DFT results

* trigonal Ni3AgO2F6 (P-3m1, No. 164): r2SCAN+U plasma energy 0.96 eV, rms band velocity at the Fermi level 1.40 ×10⁵ m/s, λ × ρ_0 85.1 ×10⁻¹⁶ Ω m², minimum plasma energy ħω_p 0.63 eV, ω_p,max 1.09 eV, electrical resistivity times electron mean free path (ρ·λ) for transport along the best axis 72.9 ×10⁻¹⁶ Ω m²
* tetragonal Pt6FeY (P4/mmm, No. 123): r2SCAN CIE L* 83, CIELAB red-green coordinate a* -1, color parameter b* 1, CIELAB chroma C* 1
* tetragonal KAcC2N4 (I422, No. 97): HSE06 calculated minimum direct energy gap 4.57 eV, calculated band gap including spin-orbit coupling 4.49 eV, calculated E_g^dir (with SOC) 4.57 eV
* EuAgScS3 (C2/m): HSE06 calculated E_g 0.8 eV
* tetragonal Ag2ScY2 (P4/mbm, No. 127): r2SCAN EFG tensor eigenvalue V_zz for Y 1.79 ×10²¹ V/m², EFG asymmetry parameter η at the Y site 0.74, EFG tensor eigenvalue V_zz for Sc 1.24 ×10²¹ V/m², EFG asymmetry parameter η at the Sc site 0.00, magnitude of the Sc quadrupole coupling constant 6.60 MHz, highest nuclear quadrupole resonance frequency of scandium 1.42 MHz
* hexagonal Al3NiY3Si2 (P-62m, No. 189): r2SCAN minimum Ni–Al interatomic distance 2.62 Å, minimum Al–Si interatomic distance 2.70 Å, minimum Y–Ni interatomic distance 2.78 Å
* hexagonal Ir6MnV (P-6m2, No. 187): r2SCAN with spin–orbit coupling V orbital moment for magnetization along [210] 0.007 μB, Mn orbital moment for magnetization along [210] 0.083 μB, V orbital moment for magnetization along the b axis 0.003 μB, Mn orbital moment for magnetization along the b axis 0.083 μB
* monoclinic Rh3Ni2 (C2/m, No. 12): r2SCAN volume per atom 13 Å3/atom
* tetragonal Zn4AuPd3Sr2 (P-4m2, No. 115): r2SCAN volume per atom 20 Å3/atom
* monoclinic TmKCl4 (C2/c, No. 15): r2SCAN+rVV10 (remark: 4f levels left out) calculated E_g 5.6 eV
* monoclinic C10H7N3S2 (P21/m, No. 11): r2SCAN+rVV10 Bader partial charge averaged over C sites 0.16 e, Bader partial charge averaged over H sites 0.09 e, Bader partial charge averaged over N sites -0.94 e, Bader partial charge averaged over S sites 0.27 e
* orthorhombic Co5B16 (Pmma, No. 51): r2SCAN mean atoms-in-molecules (AIM) basin volume for Co 8.6 Å³, mean atoms-in-molecules (AIM) basin volume for B 6.7 Å³
* orthorhombic Pb2CaS3 (Immm, No. 71): r2SCAN+rVV10 electron density-of-states effective mass 0.59 m_e, conduction band effective density of states N_c at 300 K 1.1e+19 cm^-3, spacing of the two lowest CBs 0.77 eV, m_h 0.31 m_e, valence-band density-of-states effective mass 0.49 m_e, effective density of states at the valence band edge at 300 K 8.7e+18 cm^-3
* monoclinic La4CN (P2/m, No. 10): r2SCAN+rVV10 stiffness matrix element C44 2.6 GPa, stiffness matrix element C55 4.0 GPa, stiffness matrix element C66 30.4 GPa, stiffness matrix element C15 -1.3 GPa, stiffness matrix element C25 -2.9 GPa, stiffness matrix element C35 -1.4 GPa
* monoclinic SrB2Cl8 (C2/c, No. 15): r2SCAN+rVV10 volume per atom 24 Å3/atom
* Li3Dy2ErS6 (C2/m): r2SCAN electron effective mass m* 0.47 m_e